DFT results

Compound & Symmetry & Functional & Result & measured \\
\hline
FeCr₈ & I4/mmm & r2SCAN meta-GGA & density of electronic states at ε_F 0.13 per eV per atom & - \\
C₈H₁₂Ag₂N₄O₆S & C2/c & r2SCAN+rVV10 & energy above the ground-state hull 245 meV per atom; cohesive energy E_c 4.49 eV/atom; mass density 2.64 g/cm^3 & - \\
Pt₃MgSr₂As₄ & P-4m2 & r2SCAN meta-GGA & d_NN(Pt–As) 2.52 Å; d_NN(Mg–As) 2.67 Å; d_NN(Sr–As) 3.34 Å & - \\
ZrO2 & P4/nbm & r2SCAN meta-GGA & formation enthalpy -3.71 eV/atom & ZrO2 (monoclinic, P21/c): formation enthalpy -1100.6 kJ/mol, or -3.8023 eV/atom (298 K) \\